Simulation summary

With DFT-r2SCAN, we obtain for Mg14AlBi in P-6m2 a mass per unit volume of 2.66 g/cc, a formation energy ΔEcp relative to the most competing phases of 47 meV per atom, a cohesive energy of the solid of 1.87 eV atom⁻¹ and a DOS at the Fermi level of 0.35 per eV per atom.

With r²SCAN+U, we obtain for Mn2GeO4 in Pbam a mass per unit volume of 5.66 g/cc and a formation energy ΔEcp relative to the most competing phases of 17 meV per atom. In experiments on Mn2GeO4 (Pbam), the density is 5.676 g/cm³ (δ, Sr2PbO4 type, X-ray density, quenched from high pressure, X-ray diffraction).

With DFT-r2SCAN, we obtain for CrGa4 in Pnnm a mass per unit volume of 6.23 g/cc, a formation energy ΔEcp relative to the most competing phases of 120 meV per atom, a cohesive energy of the solid of 2.95 eV atom⁻¹ and a DOS at the Fermi level of 0.34 per eV per atom.

Calculations on CaNi2O4 in Cmcm with DFT-r2SCAN yield a mass per unit volume of 5.35 g/cc, a formation energy ΔEcp relative to the most competing phases of 48 meV per atom, a cohesive energy of the solid of 4.93 eV atom⁻¹ and a DOS at the Fermi level of 0.18 per eV per atom.

Calculations on orthorhombic BaGe₂ in Pnma with DFT-r2SCAN yield a mass per unit volume of 5.00 g/cc, a formation energy ΔEcp relative to the most competing phases of -60 meV per atom and a cohesive energy of the solid of 3.89 eV atom⁻¹. Experimentally, BaGe2 (Pnma) has a density of 5.14 g/cm³ (orthorhombic BaSi2 type).

With r²SCAN+rVV10, we obtain for ZnInSbSe in R3m a mass per unit volume of 5.48 g/cc, a formation energy ΔEcp relative to the most competing phases of 136 meV per atom and a cohesive energy of the solid of 2.84 eV atom⁻¹.

With DFT-r2SCAN, we obtain for Cu2InAlS4 in I-4 a mass per unit volume of 4.18 g/cc, a formation energy ΔEcp relative to the most competing phases of 5 meV per atom and a cohesive energy of the solid of 4.00 eV atom⁻¹.

With DFT-r2SCAN, we obtain for hexagonal MoRu₃ in P-6m2 a mass per unit volume of 11.82 g/cc, a formation energy ΔEcp relative to the most competing phases of 108 meV per atom, a cohesive energy of the solid of 6.07 eV atom⁻¹ and a DOS at the Fermi level of 0.97 per eV per atom.

Calculations on L10 PtZn in P4/mmm with r²SCAN+rVV10 yield a mass per unit volume of 15.43 g/cc, a formation energy ΔEcp relative to the most competing phases of -88 meV per atom, a cohesive energy of the solid of 4.49 eV atom⁻¹ and a DOS at the Fermi level of 0.21 per eV per atom.

With DFT-r2SCAN, we obtain for CaMg2N2 in P-3m1 a mass per unit volume of 2.96 g/cc, a formation energy ΔEcp relative to the most competing phases of -48 meV per atom and a cohesive energy of the solid of 4.00 eV atom⁻¹.

Calculations on orthorhombic NiPr₂ in Pnma (NSP calculation) with DFT-r2SCAN yield a mass per unit volume of 7.19 g/cc and a DOS at the Fermi level of 0.998 per eV per atom.

With r²SCAN+U, we obtain for monoclinic Ni₄O₉P₂ in P2₁/c a mass per unit volume of 4.67 g/cc and a formation energy ΔEcp relative to the most competing phases of 38 meV per atom.

Calculations on triclinic AlN₇O₂Si₅Sr in P1 with DFT-r2SCAN yield a mass per unit volume of 3.27 g/cc, a formation energy ΔEcp relative to the most competing phases of 21 meV per atom and a cohesive energy of the solid of 5.99 eV atom⁻¹.

Calculations on monoclinic BiNaO₂ in C2/c with DFT-r2SCAN yield a mass per unit volume of 7.09 g/cc, a formation energy ΔEcp relative to the most competing phases of -19 meV per atom and a cohesive energy of the solid of 3.73 eV atom⁻¹.

With DFT-r2SCAN, we obtain for orthorhombic Ga₉Pd₂Y₃ in Immm a mass per unit volume of 7.31 g/cc, a formation energy ΔEcp relative to the most competing phases of -7 meV per atom, a cohesive energy of the solid of 4.01 eV atom⁻¹ and a DOS at the Fermi level of 0.20 per eV per atom.

With DFT-r2SCAN, we obtain for orthorhombic GaRh₅Zr₂ in Pbam a mass per unit volume of 10.43 g/cc, a formation energy ΔEcp relative to the most competing phases of -61 meV per atom, a cohesive energy of the solid of 6.08 eV atom⁻¹ and a DOS at the Fermi level of 0.55 per eV per atom.

Calculations on o-B₃Ni₄ with DFT-r2SCAN yield a mass per unit volume of 7.72 g/cc, a formation energy ΔEcp relative to the most competing phases of -19 meV per atom, a cohesive energy of the solid of 5.59 eV atom⁻¹ and a DOS at the Fermi level of 0.39 per eV per atom. As measured, it has a density of 7.55 g/cm³ (o-B3Ni4, orthorhombic).

Calculations on rhombohedral Ba₂Cs₂O₃ in R-3m with DFT-r2SCAN yield a mass per unit volume of 5.31 g/cc, a formation energy ΔEcp relative to the most competing phases of 9 meV per atom and a cohesive energy of the solid of 4.04 eV atom⁻¹.

Calculations on Cu5O2(AsO4)2 in P-1 with r²SCAN+U yield a mass per unit volume of 5.30 g/cc and a formation energy ΔEcp relative to the most competing phases of 8 meV per atom.

Calculations on rhombohedral AsCa₂I in R-3m with DFT-r2SCAN yield a mass per unit volume of 3.77 g/cc, a formation energy ΔEcp relative to the most competing phases of -45 meV per atom and a cohesive energy of the solid of 3.72 eV atom⁻¹.

Calculations on monoclinic MoO₇P₂ in C2 with r²SCAN+U yield a mass per unit volume of 3.71 g/cc and a formation energy ΔEcp relative to the most competing phases of 20 meV per atom.

Calculations on cubic AlN₈Ta₇ in Fm-3m with DFT-r2SCAN yield a mass per unit volume of 14.07 g/cc, a formation energy ΔEcp relative to the most competing phases of 373 meV per atom, a cohesive energy of the solid of 7.12 eV atom⁻¹ and a DOS at the Fermi level of 0.42 per eV per atom.

With DFT-r2SCAN, we obtain for orthorhombic HO₃Sb in Fdd2 a mass per unit volume of 4.05 g/cc, a formation energy ΔEcp relative to the most competing phases of 25 meV per atom and a cohesive energy of the solid of 3.96 eV atom⁻¹.

With DFT-r2SCAN, we obtain for TaVO4 in I41md a mass per unit volume of 7.42 g/cc, a formation energy ΔEcp relative to the most competing phases of -35 meV per atom and a cohesive energy of the solid of 6.94 eV atom⁻¹.